- Co4 Cu1 Ti1 in F4̄3m, no. 216: PBEsol+DMFT calculated energy gap 0.0 eV
- Rh5Pt in P-62m: hybrid DFT (HSE06) calculated energy gap 0.0 eV
- Al1 As2 In4 P3 in Imm2, no. 44: r²SCAN50 calculated energy gap 3.3 eV
- Ag1 Ca4 Pd3 Zn2 in C2, no. 5: hybrid DFT (HSE06) calculated energy gap 0.0 eV
- Ba2Cu2Cr2TeS5 in Pm: HSEsol calculated energy gap 1.3 eV
- As1 Mn1 Mo1 in P4̄3m, no. 215, +0.75% uniaxial strain along [110]: hybrid DFT (HSE06) calculated energy gap 0.0 eV
- MnGeTe3 in R-3, spins ferromagnetic: hybrid DFT (HSE06) calculated energy gap 0.0 eV
- Lu6 Se5 in C2/m, no. 12, +1.6% biaxial strain in the (001) plane, other dimensions held: hybrid DFT (HSE06) calculated energy gap 0.0 eV